Calculated properties

Compound	Space group	System	Method	Remark	Result
C3 Si3 Sn2	Pm, #6	-	DFT-PBEsol	doubtful: it includes the strain energy of another functional's geometry	formation energy from the elements 0.7 eV per atom
SrSiCS	-	sheet	rev-vdW-DF2	doubtful	work function 5.3 eV
beta-diplatinum silicide	-	under biaxial strain of -4.5% in the (0001) plane	DFT-PBEsol	-	DOS near EF (about ±0.2 eV) 0.217 states/eV per atom; elastic strain energy 43.50 meV atom⁻¹; mean in-plane normal stress in the tension-positive convention -11.22 GPa
Zr3Nb2N5	R-3m	-	DFT-PBEsol	-	DOS near EF (about ±0.2 eV) 0.372 states/eV per atom
orthorhombic tridymite (silicon(IV) oxide)	C222_1, #20	-0.5% [100] uniaxial strain	non-SCC DFTB (tight binding)	-	elastic strain energy 0.049 meV atom⁻¹; uniaxial tensile stress (negative in compression) -0.215 GPa
C2 N2 Nb3 Ta1	Cm, #8	-1% [010] uniaxial strain	DFT (LDA)	-	unit-cell parameter a 10.77 Å; length of lattice vector b 3.571 Å; cell length c 6.350 Å; crystallographic density Dx 8.602 g/cm3; avg. NN distance rNN 2.076 Å; shortest C–neighbor distance in the first coordination shell 2.098 Å
Sr2HfTiO6	P4/mmm	-1.6% biaxial strain in the (001) plane	DFT-PBEsol	-	mean in-plane normal stress in the tension-positive convention -7.147 GPa
Hf1 S4 W1	P3m1, #156	-	PET-OMat-S (machine-learned potential)	doubtful: it includes the strain energy of another functional's geometry	formation energy from the elements -1.0 eV per atom
B2 Fe1 Ni1	Amm2, #38	+1% [010] uniaxial strain	DFT-PBEsol	-	maximum distance from Ni to its first-shell neighbors 2.136 Å; average strain perpendicular to the loading direction -0.296 %
HfCo2	Fd-3m	on the lattice of TiCo2	PET-OMat-S (machine-learned potential)	without LO-TO splitting	highest Γ-point phonon frequency 384 cm^-1
Co1 Ni2 Ru1 Si8	Cm, #8	+1% [100] uniaxial strain	DFT-PBE	-	calculated Eg 0.0 eV
GeWSe4	P2/m	-	rev-vdW-DF2	-	DOS near EF (about ±0.2 eV) 0.377 states/eV per atom
InGaSb2	P3m1	-3.6% biaxial strain in the (10-10) plane	DFT-PBEsol	-	cell length c 7.090 Å; crystallographic density Dx 5.884 g/cm3; avg. NN distance rNN 2.653 Å; shortest Sb–neighbor distance in the first coordination shell 2.607 Å; maximum distance from Sb to its first-shell neighbors 2.763 Å; ε⊥ (normal to the (10-10) plane) 2.954 %
Nb2 O8 Ta1 Ti1	Pm, #6	under biaxial strain of +1.2% in the (010) plane	SevenNet-0 (machine-learned potential)	-	mean atomic volume 12 Å^3/atom
Ni1 Pt1 Sn2 Ti2	R3m, #160	keeping the Zr2PtNiSn2 lattice	DFT-PBE	-	avg. NN distance rNN 2.681 Å; mean distance between the Ti site and its first-shell neighbors 2.880 Å
Ga2AlBN4	Cm	at 3 GPa	rVV10	-	maximum distance from N to its first-shell neighbors 1.824 Å; relative change in volume ΔV/V0 -9.539 %